First-principles data

| Formula | Symmetry | Case | Method | Remark | Binding energy of an extra hydrogen atom to the host lattice [eV] | Effective volume of one added hydrogen atom [Å³] | net cell magnetic moment change ΔM for one added H atom [μ_B] |
|---|---|---|---|---|---|---|---|
| GdMg2 | P6_3/mmc, No. 194 | point defect H_i | r²SCAN | - | 0.54 | 1.1 | -0.68 |
| Gd3Lu2Pt2Pb | I-42m, No. 121 | point defect H_i | r²SCAN | - | 1.15 | -0.4 | 0.18 |
| Pr3Mg2Pd6 | Im-3m | interstitial H | r²SCAN | 4f moments left out | 0.73 | -0.2 | -0.87 |
| LuY2Pt | Pnma, No. 62 | point defect H_i | r²SCAN | - | 0.99 | 3.7 | -0.95 |
| YMgCu4 | F-43m | interstitial H | r²SCAN | - | -0.05 | 3.0 | 0.00 |
| Ba3Al5 | P6_3/mmc, No. 194 | point defect H_i | r²SCAN | - | 0.28 | 1.7 | 0.00 |
| Pt2Al3 | P-3m1, No. 164 | point defect H_i | r²SCAN | - | -0.80 | 2.7 | 0.00 |
| SmRh2Si2 | I4/mmm, No. 139 | point defect H_i | r²SCAN | 4f moments left out | -0.48 | 1.9 | 0.00 |
| CaNi2 | P6_3/mmc, No. 194 | point defect H_i | r²SCAN | - | 0.61 | 5.4 | 0.05 |
| zvyagintsevite (Pd3Pb) | - | point defect H_i | r²SCAN | - | 0.07 | 1.7 | 0.00 |
| ThNi2Si2 | I4/mmm, No. 139 | point defect H_i | r²SCAN | - | -0.23 | 2.1 | 0.00 |